hexagonal lanthanum yttrium chloride (LaYCl₆) (P6̄, no. 174); LDA (remark: doubtful); hole mass (harmonic mean over directions) 1.745 m_e
rhombohedral ordered Mg₃As₁.₅P₀.₅ (R3̄m, no. 166); PET-OMAD-S (machine-learned potential); volume 22.8 Å³/atom
4H-tin disulfide, two-dimensional (2D) nanosheet, 3-layer stack; PBE+D3; ionization energy 6.74 eV; vs lab value: SnS2 (P-3m1): ionisation energy 6.44 eV (single crystal, 300 K, slight surface contamination, possible band bending, XPS)
cubic ordered Ca₀.₇₅Sr₀.₂₅ (Pm3̄m, no. 221), (111) surface, d_slab = 9.7 Å; LDA (remark: doubtful); density of states within about 0.2 eV of the Fermi level 1.231 states/eV per atom
hexagonal ZrSiC₂ (P6₃mc, no. 186), (112̄0) surface, d_slab = 8.4 Å; PBE; ionization energy 3.28 eV
triclinic As₂S₃ (arsenic trisulfide) (P1̄, no. 2), two-dimensional (2D) nanosheet, 2-layer stack; LDA; theoretical smallest direct gap 1.935 eV; vs lab value: bulk As2S3 (phase not stated): smallest direct gap 2.9 eV (single crystal, optical absorption and reflectivity)
Mg2ZnO3 (P-3m1), (11-20) surface, 7.5 Å film; PBE+D3; ionization energy 4.57 eV
monoclinic Hf₃S₂Se₂Te₂ (C2/m, no. 12); r²SCAN+D3(BJ); energy of formation -1.47 eV/atom